First-principles data

1. Mn2NiPt9 (space group P-3m1, trigonal): HSE06 (remark: doubtful) energy of mixing from MnPt3 and NiPt3 in the Pm-3m structure 26.45 meV/atom
2. MnNi2Pt9 (space group P-3m1, trigonal): r²SCAN (remark: doubtful) energy of mixing from MnPt3 and NiPt3 in the Pm-3m structure 8.313 meV/atom